First-principles data

According to PBE0-D3(BJ)//ωB97X-D3(BJ), gaseous RhH(PF3)4 (name: hydridotetrakis(trifluorophosphine)rhodium) (remark: not checked against measurements) has a vertical IP of 9.38 eV, an adiabatic IP of 8.20 eV, an electron affinity (adiabatic) of 1.08 eV and a vertical electron detachment energy of the anion of 2.61 eV. According to r2SCAN + Boltzmann transport with a constant mean free path, monoclinic MoTe2 (after r2SCAN structural relaxation, unit cell with b < a < c) (remark: this method missed its lab check; without dispersion, so weakly bound layers or chains may lie too far apart; so anisotropic that a polycrystal's value can lie far from the mean) has an apparent Hall density at T = 295 K based on the magnitude of the average RH of 0.112 ×10²² cm⁻³ and a Hall-effect mobility at 295 K per nm of carrier mean free path of 3.91 cm²/(V s). According to r2SCAN ΔSCF, an In atom (with a share of the trapped electrons; neighbours O at 2.11, 2.19, 2.23 and 2.33 Å; nearest metal Ga at 2.85 Å; 2.25 Å from the defect) at an O vacancy (charge 0; the missing O was bonded to 2 In, 1 Ga and 1 Zn; nearest metals Ga at 1.5 Å, Zn at 2.2 Å, In at 2.3 Å, In at 2.8 Å and Ga at 3.3 Å) in amorphous InGaZnO4 cooled from the melt at 270 K/ps (remark: not checked against measurements; a learned potential made the glass) has an In 3d core-level binding energy shift relative to the In average in the defect-free film of -0.23 eV. According to DFT-HSE06, B on Si's site in alpha-quartz SiO2 (P3221) (charge +1, spin 1, about C2 symmetry, nucleus: O with 2 Si at 1.60 to 1.62 Å, 3.49 Å from the atom with the most spin, mean of 2 alike) (remark: a lower, rearranged state exists; HSE06, which gave the structure, may spread the hole too far) has an isotropic part of the ¹⁷O hyperfine tensor of -2.45 MHz, an anisotropic ¹⁷O hyperfine coupling constant b (A∥ = a + 2b) of -2.09 MHz, an oxygen-17 quadrupole coupling constant (QCC) of -5.41 MHz, a nuclear quadrupole coupling asymmetry η of 0.12, a Voronoi atomic spin population ρ of 0.022 electrons and a net s-electron spin within the atom's projector augmented-wave sphere of 0.001 electrons. According to r2SCAN-D4//ωB97X-D3(BJ), gaseous Mo(CO)(N2)⁺ (sextet, cation of: carbonyl(dinitrogen)molybdenum) has an electronic spin-state splitting E_quartet − E_sextet of 0.52 eV. According to ωB97M-V/C-PCM//B3LYP-D4, the aqueous cleavage of the Si-N bond of Si(SiH3)(NH2)2-NHSiH3 (a cluster model of silicon-rich nitride) by H3PO4 (3 further explicit waters, etchant at 1 mol/L, associative path) (remark: this method missed its lab check) has a product-complex free energy at 25 °C, referenced to the free reactants of -19.3 kJ/mol. At the harmonic transition-state theory on r2SCAN+rVV10//rev-vdW-DF2 level, the reaction Ru(C6H6)(chd)* → Ru(chd)* + C6H6* on Ru(0001) precovered with 7.5 H per nm² (1.59 nm² cell, chd: 1,3-cyclohexadiene) (remark: the same calculation in rev-vdW-DF2 missed its lab check on clean surfaces' barriers; the path may rise further; only an estimate, as no saddle converged; may be too fast, as any rise to the separated fragments isn't counted) shows a log₁₀ of the forward rate constant kf (s⁻¹) at 200 °C of 2.3, a log₁₀ of the forward rate constant kf (s⁻¹) at 300 °C of 4.0 and a log₁₀ of the forward rate constant kf (s⁻¹) at 400 °C of 5.3. At the DFT-r2SCAN level, the 18 Zn atoms in amorphous indium gallium zinc oxide with an atomic ratio of In:Ga:Zn = 2:1:1 (melt-quench model no. 2, without defects) (remark: not checked against measurements; a learned potential made the glass) shows a mean initial-state ΔEB(Zn 1s) for the 13 sites with Zn–O coordination number 4 (zero at the mean of all Zn sites) of -0.05 eV. At the PBEsol + Boltzmann transport with a constant mean free path level, PbPdY (#189) (r2SCAN-relaxed structure) (remark: the same calculation in r2SCAN missed its lab check; so anisotropic that a polycrystal's value can lie far from the mean) shows an ordinary RH (B ∥ a, B → 0, 295 K) of -0.255 ×10⁻¹⁰ m³/C, a RH (ordinary, B → 0, B ∥ c, T = 295 K, negative if electron-like) of 25.2 ×10⁻¹⁰ m³/C and a direction-averaged ordinary low-field Hall coefficient RH at 295 K (negative for electrons) of 8.23 ×10⁻¹⁰ m³/C. According to r2SCAN-D4//ωB97X-D3(BJ), the gas-phase dissociation Ir(allyl)(CO) → Ir(CO) + allyl (remark: not checked against measurements) has a ΔE_diss(0 K) of 2.88 eV. According to DFT-r2SCAN, a Zn atom (bonded to 4 O; 2.40 Å from the defect) at interstitial H (charge -1; as H on metal; nearest metals In at 2.0 Å, In at 2.1 Å, Zn at 2.4 Å, Zn at 2.6 Å and Zn at 2.7 Å) in amorphous In-Zn mixed oxide with a molar In-to-Zn ratio of 1:3 (remark: not checked against measurements; a learned potential made the glass; usually not the lowest form at this charge; without the cell's charged background, about 0.2 eV higher per unit of positive charge; with the core hole its sign may differ) has an initial-state Zn 1s core-level binding energy shift relative to the Zn average in the defect-free film of 0.02 eV and an initial-state contribution to the Zn 1s binding energy shift, referenced to the same atom with no defect present of -0.11 eV. At the ωB97M-V/SMD//B3LYP-D4 level, the aqueous cleavage of the Si-O bond of SiF2-O in the ring SiF2O(SiH2O)2 (a cluster model of strained SiO2) by HF with H3O⁺ (3 further explicit waters, etchant at 1 mol/L, its parts already together, associative path) (remark: this method missed its lab check) shows a gas-phase electronic contribution to the activation free energy at 25 °C of 45.8 kJ/mol, an implicit-solvent correction to the activation free energy at 25 °C of -61.4 kJ/mol, a ΔZPVE term in ΔG‡ (25 °C) of 16.3 kJ/mol, a thermal enthalpy term ΔH‡_therm of the Gibbs energy of activation at 25 °C of -1.2 kJ/mol and a ΔG‡ − ΔH‡ at 25 °C (entropic term, −TΔS‡) of 58.9 kJ/mol.